ordered LaPtSi₀.₅Ge₁.₅ [Amm2]; BEEF-vdW (remark: doubtful: it includes the strain energy of another functional's geometry); energy of mixing from LaPtSi2 and LaPtGe2 in the Cmcm structure: 24.56 meV/atom